Computed values

the reaction HCHO* → HCO* + H* on Mo(110) precovered with 2.9 (CH3)3CN per nm², 1.75 nm² cell / harmonic transition-state theory on optB88-vdW//rev-vdW-DF2 (remark: the same calculation in rev-vdW-DF2 missed its lab check on clean surfaces' barriers; any barrier to entering the layer is left out) / log10(sr) at 300 °C, with sr the reactive sticking coefficient without blocking by the layer 0.0
Ru(acac)2(CO)2* → Ru(acac)(CO)2* + acac* on Ru(10-15) with 8.9 H nm⁻² preadsorbed, 1.69 nm² cell, acac: acetylacetonate / harmonic transition-state theory on optB88-vdW//rev-vdW-DF2 (remark: the same calculation in rev-vdW-DF2 missed its lab check on clean surfaces' barriers; the barrier may be too high, as the path starts above the reactants' lowest state; any barrier to entering the layer is left out; DFT didn't follow the whole path; may be too fast, as any rise to the separated fragments isn't counted) / log10(sr) at 300 °C, with sr the reactive sticking coefficient without blocking by the layer 0.0